DFT results

Within DFT-HSE06, Zr6CoSi2 (P31m) is found to have a density of states within about 0.4 eV of the Fermi level of 0.789 states/eV per atom.

Within rVV10, monoclinic La3Ag5Zn6 (C2/m) is found to have a density of states within about 0.4 eV of the Fermi level of 0.605 states/eV per atom.